{"formula": "CoSi2(111) contact to ZrS2 monolayer", "xc": "r2SCAN+rVV10", "work of separation without relaxation [J/m2]": 0.534, "monolayer–substrate separation [angstrom]": 2.51, "work function Φ of the contact [eV]": 5.24, "ΔE_vac on adding the sheet [eV]": 0.0345}
{"formula": "trigonal Sb2Te(0001) contact on orthorhombic SiSe2(100)", "xc": "r2SCAN+rVV10 with HSE06 band edges", "remark": "this method failed a lab check: a barrier's change between two metals on one substrate", "electron barrier height [eV]": 0.659, "hole barrier height [eV]": 2.00}
{"formula": "tetragonal CoPt(101) with a cubic LaTe(100) overlayer, lattice match 2", "xc": "r2SCAN+rVV10", "ideal work of separation (W_sep) [J/m2]": 2.20, "smallest cross-interface atomic separation [angstrom]": 2.74, "contact potential difference (CPD) [eV]": -2.35}
{"formula": "LiCu4", "sg": "I4/m, No. 87", "case": "(110) surface plane", "xc": "r²SCAN", "surface energy [J/m2]": 1.35}
{"formula": "cubic Y2O3(110) with a NaCl-type InTe(110) overlayer", "xc": "r2SCAN+rVV10", "remark": "this method failed a lab check: work of separation", "ideal work of separation (W_sep) [J/m2]": 0.795}
{"formula": "pyrochlore-type La2Zr2O7(110) with a cubic PbS(110) overlayer", "xc": "r2SCAN+rVV10", "ideal work of separation (W_sep) [J/m2]": 0.572, "smallest cross-interface atomic separation [angstrom]": 2.22, "interface dipole potential [eV]": 0.208}
{"formula": "cubic Li2Se(111) with a hexagonal Si3N4(10-10) overlayer", "xc": "r2SCAN+rVV10", "ideal work of separation (W_sep) [J/m2]": 1.93, "smallest cross-interface atomic separation [angstrom]": 1.87, "interface dipole potential [eV]": 3.92}
{"formula": "Mg3Se2S", "sg": "P-3m1, No. 164", "xc": "r²SCAN", "magnetization M [Bohr magnetons per atom]": 0.00}